DFT results

Q: What does r2SCAN give for TiRu3Ga2 (P4/mmm)?
A: The average volume of titanium atoms by Bader partitioning is 8.8 Å3, the average volume of ruthenium atoms by Bader partitioning is 17.2 Å3 and the average volume of gallium atoms by Bader partitioning is 11.2 Å3.

Q: What does r2SCAN give for Sc8As3NS3 (R-3m)?
A: The average volume of scandium atoms by Bader partitioning is 12.2 Å3, the average volume of arsenic atoms by Bader partitioning is 31.1 Å3, the average volume of nitrogen atoms by Bader partitioning is 16.5 Å3 and the average volume of sulfur atoms by Bader partitioning is 27.3 Å3.

Q: What does r2SCAN give for BaAu3Ga (P4/nmm)?
A: The average volume of barium atoms by Bader partitioning is 25.7 Å3, the average volume of gold atoms by Bader partitioning is 25.9 Å3 and the average volume of gallium atoms by Bader partitioning is 15.0 Å3.

Task: estimate the r2SCAN result for AcPaNi2Si2 (P-3m1).
Answer: average volume of actinium atoms by Bader partitioning 25.6 Å3, average volume of protactinium atoms by Bader partitioning 19.9 Å3, average volume of nickel atoms by Bader partitioning 16.3 Å3 and average volume of silicon atoms by Bader partitioning 20.3 Å3

Task: estimate the r2SCAN result for Sc3HfZr (C2/m).
Answer: average volume of scandium atoms by Bader partitioning 17.0 Å3, average volume of hafnium atoms by Bader partitioning 35.4 Å3 and average volume of zirconium atoms by Bader partitioning 33.0 Å3

Task: estimate the r2SCAN result for TlIn3S5 (C2/m).
Answer: average volume of thallium atoms by Bader partitioning 33.2 Å3, average volume of indium atoms by Bader partitioning 15.6 Å3 and average volume of sulfur atoms by Bader partitioning 27.7 Å3

Task: estimate the r2SCAN result for K4MgH6 (P4/mnc).
Answer: average volume of potassium atoms by Bader partitioning 23.3 Å3, average volume of magnesium atoms by Bader partitioning 6.1 Å3 and average volume of hydrogen atoms by Bader partitioning 18.6 Å3

Task: estimate the r2SCAN result for LaMgPt2Al (I-4m2).
Answer: average volume of lanthanum atoms by Bader partitioning 21.6 Å3, average volume of magnesium atoms by Bader partitioning 5.7 Å3, average volume of platinum atoms by Bader partitioning 32.7 Å3 and average volume of aluminum atoms by Bader partitioning 9.0 Å3

Task: estimate the r2SCAN result for La2Co3IrAs4 (P-4m2).
Answer: average volume of lanthanum atoms by Bader partitioning 19.8 Å3, average volume of cobalt atoms by Bader partitioning 12.9 Å3, average volume of iridium atoms by Bader partitioning 20.5 Å3 and average volume of arsenic atoms by Bader partitioning 18.2 Å3

Q: What does r2SCAN give for PrMo2Si2C (P4/mmm)?
A: The average volume of praseodymium atoms by Bader partitioning is 19.1 Å3, the average volume of molybdenum atoms by Bader partitioning is 15.0 Å3, the average volume of silicon atoms by Bader partitioning is 18.5 Å3 and the average volume of carbon atoms by Bader partitioning is 11.0 Å3.

Q: What does r2SCAN give for Y2HfAlN (P4/mmm)?
A: The average volume of yttrium atoms by Bader partitioning is 16.2 Å3, the average volume of hafnium atoms by Bader partitioning is 21.2 Å3, the average volume of aluminum atoms by Bader partitioning is 32.6 Å3 and the average volume of nitrogen atoms by Bader partitioning is 13.9 Å3.

Task: estimate the r2SCAN result for YMn2Si2 (I4/mmm).
Answer: average volume of yttrium atoms by Bader partitioning 14.6 Å3, average volume of manganese atoms by Bader partitioning 13.3 Å3 and average volume of silicon atoms by Bader partitioning 18.9 Å3